DFT results

According to PBEsol, GaY3Se2 (C2/c) (remark: doubtful: it relaxed to a cell whose proportions differ from the given one's by over 8%) has an E_form of -1.5 eV per atom.
At the optB86b-vdW level, Cu5Co (P2/m) (with the lattice vectors of AlCu5) shows a computed band gap of 0.0 eV.
At the PET-MAD-S 1.6 (machine-learned potential) level, TaNbW4 (C2/m) shows an incompressibility of 197 GPa.
According to TPSS, TaFe2Al (P4/mmm) (on the lattice of VFe2Al) has a DOS near EF (about ±0.2 eV) of 0.319 states/eV per atom and a mean Fermi velocity ⟨vF⟩ of 2.824 10⁵ m/s.